Crystal & Space group & Functional & Remark & Formation energy per atom [eV atom⁻¹] & experiment \\
\hline
AuBiS$_{2}$ & #156 & SCAN & doubtful: it includes the strain energy of another functional's geometry & 0.06 & - \\
alpha-CaF$_{2}$ & - & GGA-PBEsol & - & -3.96 & formation enthalpy -290.3 kcal/mol \\
Ge11C & Cm & GGA-PBE & - & 0.21 & - \\
CeIr$_{5}$ & #191 & MACE-MPA-0 (machine-learned potential) & - & -0.35 & - \\